Simulation summary

gas-phase addition Ta((CH3)3CN)(N(CH3)2)3 + H2 → TaH((CH3)3CNH)(N(CH3)2)3
functional: PW6B95-D3(BJ)//ωB97X-D3(BJ)
remark: not checked against measurements
reaction enthalpy at 298 K: 19.1 kJ/mol

gas-phase reaction TiCp2Me2 + NH3 → TiCp2Me(NH2) + CH4
functional: r2SCAN-D4//PBE0-D3(BJ)
remark: not checked against measurements
reaction enthalpy at 298 K: -104.6 kJ/mol

the gas-phase reaction Hf(NHEt)(NMe2)3 → HfH(NMe2)3 + HN=CHMe
functional: r2SCAN-D4//PBE0-D3(BJ)
remark: not checked against measurements
reaction enthalpy at 298 K: 183.4 kJ/mol

homogeneous gas-phase protolytic reaction between SiH₂Cl₂ and HI producing SiHCl₂I and H₂
functional: PBE0-D3(BJ)//ωB97X-D3(BJ)
reaction enthalpy at 298 K: -65.6 kJ/mol

gas-phase reaction GeH3(NH2) → GeH2 + NH3
functional: r2SCAN-D4//PBE0-D3(BJ)
remark: not checked against measurements
reaction enthalpy at 298 K: 157.7 kJ/mol

homogeneous gas-phase protolytic reaction between NbCl₅ and HCOOH producing Nb(HCOO)Cl₄ and HCl
functional: r2SCAN-D4//ωB97X-D3(BJ)
remark: the same calculation in ωB97M-V missed its lab check on transition metals' reaction enthalpies
reaction enthalpy at 298 K: -15.6 kJ/mol

gas-phase reaction C6H5NH2 + Si(OCH3)(OSiH3)3 → Si(OH)(OSiH3)3 + C6H5NHCH3, second reactant: a molecular model of a methoxy group; surface modeled: silica
functional: ωB97M-V//ωB97X-D3(BJ)
remark: not checked against measurements
reaction enthalpy at 298 K: -24.0 kJ/mol
Gibbs energy of reaction at 100 °C and 1 bar: -25.2 kJ/mol
Gibbs energy of reaction at 200 °C and 1 bar: -26.0 kJ/mol
Gibbs energy of reaction at 300 °C and 1 bar: -27.0 kJ/mol
Gibbs energy of reaction at 400 °C and 1 bar: -28.1 kJ/mol

gas-phase ligand exchange Al(CH3CH(CH3)O)(CH3)2 + SiH2Cl2 → Al(CH3)2Cl + SiH2ClOCH(CH3)2
functional: r2SCAN-D4//ωB97X-D3(BJ)
remark: not checked against measurements
reaction enthalpy at 298 K: -44.0 kJ/mol

gas-phase reaction MoCl5 + Si(O)(OSiH3)2 → Mo(OSiCl(OSiH3)2)Cl4, second reactant: a molecular model of a silanone, which is an Si=O; surface modeled: silica
functional: PW6B95-D3(BJ)//ωB97X-D3(BJ)
remark: not checked against measurements
reaction enthalpy at 298 K: -321.8 kJ/mol

homogeneous gas-phase protolytic reaction between BCl₃ and CH₃CH(CH₃)OH producing BCl₂OCH(CH₃)₂ and HCl
functional: r2SCAN-D4//ωB97X-D3(BJ)
reaction enthalpy at 298 K: -68.8 kJ/mol

gas-phase reaction WCl5 + Si(OH)(OSiH3)3 → W(OH)Cl4 + SiCl(OSiH3)3, second reactant: a molecular model of a lone silanol; surface modeled: silica
functional: PBE0-D3(BJ)//ωB97X-D3(BJ)
remark: not checked against measurements; strong spin-orbit coupling is left out
reaction enthalpy at 298 K: -0.3 kJ/mol

the gas-phase protolysis Al(CH3)2Cl + HCl → Al(CH3)Cl2 + CH4
functional: r2SCAN-D4//ωB97X-D3(BJ)
reaction enthalpy at 298 K: -161.3 kJ/mol

gas-phase reaction SiCl(CH3)3 + SiH(NH2)3 → SiH(CH3)3 + SiCl(NH2)3, second reactant: a molecular model of a hydride on nitride; surface modeled: silicon nitride
functional: CCSD(T)//ωB97X-D3(BJ)
remark: not checked against measurements
reaction enthalpy at 298 K: -1.6 kJ/mol

gas-phase abstraction Al(CH3CH(CH3)O)(CH3)2 + OH → Al(CH3C(CH3)O)(CH3)2 + H2O
functional: r2SCAN-D4//ωB97X-D3(BJ)
reaction enthalpy at 298 K: -115.5 kJ/mol

ligand-exchange pathway from WF₆ + SiCl₄ to WClF₅ + SiCl₃F in the gas phase
functional: CCSD(T)//ωB97X-D3(BJ)
remark: not checked against measurements
reaction enthalpy at 298 K: -17.9 kJ/mol

the gas-phase reaction RuOF4 → RuF4 + O
functional: r2SCAN-D4//PBE0-D3(BJ)
remark: not checked against measurements
reaction enthalpy at 298 K: 372.4 kJ/mol

homogeneous gas-phase protolytic reaction between PtCl₂(CO)₂ and CH₃OH producing Pt(CH₃O)Cl(CO)₂ and HCl
functional: PBE0-D3(BJ)//ωB97X-D3(BJ)
remark: the same calculation in ωB97M-V missed its lab check on transition metals' reaction enthalpies
reaction enthalpy at 298 K: 75.9 kJ/mol

gas-phase reaction Ru(Me-amd)2(CO)2 → Ru(Me-amd)(CO)2 + Me-amd, Me-amd: N,N'-dimethylacetamidinate
functional: PBE0-D3(BJ)
remark: not checked against measurements
reaction enthalpy at 298 K: 287.0 kJ/mol
reaction entropy at 298 K and 1 bar: 220 J/(mol K)

the gas-phase reaction HfCp2Cl2 + NH3 → HfCp2Cl(NH2) + HCl
functional: CCSD(T)//PBE0-D3(BJ)
remark: not checked against measurements
reaction enthalpy at 298 K: 90.5 kJ/mol

gas-phase reaction Al(CH3CH(CH2)CH3)I2 → Al(CH3CH(CH2)CH3)I + I
functional: RPBE//PBE0-D3(BJ)
remark: not checked against measurements
reaction enthalpy at 298 K: 299.1 kJ/mol

gas-phase reaction WOI3 → WOI2 + I
functional: ωB97M(2)//PBE0-D3(BJ)
remark: not checked against measurements
reaction enthalpy at 298 K: 250.0 kJ/mol

gas-phase reaction ZnF2 + H2O → ZnF(OH) + HF
functional: PBE0-D3(BJ)
remark: not checked against measurements
reaction enthalpy at 298 K: 23.3 kJ/mol
reaction entropy at 298 K and 1 bar: 9 J/(mol K)

gas-phase reaction of Ni(dmap)2 with atomic hydrogen to give Ni(CH₃N(CH₂)CH₂CH(CH₃)O)(dmap) and H₂, dmap: 1-dimethylamino-2-propoxide
functional: r2SCAN-D4//ωB97X-D3(BJ) (ωB97X-V for some structures)
remark: the same calculation in ωB97M-V missed its lab check on transition metals' reaction enthalpies; spin-contaminated
reaction enthalpy at 298 K: -95.4 kJ/mol

the gas-phase reaction Ba(NEt2)2 → BaH(NEt2) + EtN=CHMe
functional: PBE0-D3(BJ)
remark: not checked against measurements
reaction enthalpy at 298 K: 164.1 kJ/mol
reaction entropy at 298 K and 1 bar: 188 J/(mol K)

gas-phase reaction Cd(OEt)2 → Cd(OH)(OEt) + C2H4
functional: PBE0-D3(BJ)
remark: not checked against measurements
reaction enthalpy at 298 K: 65.0 kJ/mol
reaction entropy at 298 K and 1 bar: 168 J/(mol K)

gas-phase reaction Al(CH3CH(CH3)O)(CH3)2 + HOSiH2OSiH2OH → Al(OSiH2OSiH2OH)(CH3)2 + CH3CH(CH3)OH, second reactant: a molecular model of a pair of neighbouring silanols; surface modeled: silica
functional: r2SCAN-D4//ωB97X-D3(BJ)
remark: not checked against measurements; the new group bends back onto the metal, which a surface may not allow
reaction enthalpy at 298 K: -82.8 kJ/mol

gas-phase reaction Te(SiMe3)2 + HF → Te(SiMe3)F + SiHMe3
functional: r2SCAN-D4//PBE0-D3(BJ)
remark: not checked against measurements
reaction enthalpy at 298 K: 117.6 kJ/mol

gas-phase reaction dmbd → CH3C(CH2)CCH2 + CH3, dmbd: 2,3-dimethylbutadiene
functional: PBE0-D3(BJ)
reaction enthalpy at 298 K: 370.2 kJ/mol
reaction entropy at 298 K and 1 bar: 194 J/(mol K)

gas-phase reaction Ga(NHMe)3 → GaH(NHMe)2 + HN=CH2
functional: ωB97M(2)//PBE0-D3(BJ)
remark: not checked against measurements
reaction enthalpy at 298 K: 122.6 kJ/mol

ligand-exchange pathway from TiCl₄ + AlH(CH₃)₂ to TiHCl₃ + Al(CH₃)₂Cl in the gas phase
functional: PW6B95-D3(BJ)//ωB97X-D3(BJ)
remark: not checked against measurements
reaction enthalpy at 298 K: 0.9 kJ/mol

gas-phase reaction Al(CH3CH(CH2)CH3)2Cp → AlCp + CH3CH(CH3)CH2CH2CH(CH3)CH3
functional: r2SCAN-D4//PBE0-D3(BJ)
remark: not checked against measurements
reaction enthalpy at 298 K: 46.3 kJ/mol

gas-phase reaction SiF3(NEtMe) → SiHF3 + MeN=CHMe
functional: CCSD(T)//PBE0-D3(BJ)
remark: not checked against measurements
reaction enthalpy at 298 K: 146.4 kJ/mol